{"compound": "2H-LaBr2", "space_group": "P63/mmc", "method": "r2SCAN+rVV10", "energy of formation [eV per atom]": -2.06}
{"compound": "RbBiFe2O5", "space_group": "P2/c", "method": "r2SCAN+rVV10", "energy of formation [eV per atom]": -1.68}
{"compound": "iron nickel boride FeNiB2", "space_group": "Pmmn", "method": "r²SCAN", "energy of formation [eV per atom]": -0.26}
{"compound": "B2Bi2O3Te3", "space_group": "P-1", "method": "r2SCAN+rVV10", "calculated least direct gap [eV]": 0.90}
{"compound": "AsFe3H", "space_group": "R-3m", "method": "r²SCAN", "largest atomic moment [μB]": 2.61, "magnetisation [T]": 0.06, "size of the spin polarisation at Fermi level [%]": 2, "lead of parallel spins over the best other order [meV per magnetic atom]": -4}
{"compound": "ClOTm", "space_group": "P4/nmm", "method": "GGA-PBE", "volume [Å³ per atom]": 19.6}
{"compound": "Zr6FeBi2 intermetallic", "space_group": "P-62m", "method": "r²SCAN", "density [g/cm³]": 8.44, "energy above competing phases [meV/atom]": -18, "cohesive energy [eV/atom]": 5.16, "states at Fermi level [per eV per atom]": 0.62}
{"compound": "Co2TeO6", "space_group": "P312", "method": "r2SCAN+rVV10", "energy of formation [eV per atom]": -1.19}
{"compound": "NaAlSn2", "space_group": "C2221", "method": "GGA-PBE", "net moment [μB per atom]": 0.00}
{"compound": "tantalum arsenide Ta5As4", "space_group": "I4/m", "method": "GGA-PBE", "bulk modulus [GPa]": 127}
{"compound": "LiBPO4F", "space_group": "P21", "method": "r²SCAN", "energy of formation [eV per atom]": -2.62}
{"compound": "lanthanum lutetium scandium oxide LaLuSc2O6", "space_group": "Pmn2_1", "method": "r²SCAN", "volume [Å³ per atom]": 12.6}
{"compound": "B2C3W4", "space_group": "R-3m", "method": "r²SCAN", "energy of formation [eV per atom]": -0.20}
{"compound": "Ca2In intermetallic", "space_group": "Pnma", "method": "GGA-PBE", "energy of formation [eV per atom]": -0.38}
{"compound": "arsenolite (As4O6)", "space_group": "Fd-3m", "method": "r2SCAN+D4", "net moment [μB per atom]": 0.00}
{"compound": "cesium sodium bismuth oxide Cs2NaBiO4", "space_group": "P2_1/m", "method": "GGA-PBE", "net moment [μB per atom]": 0.00}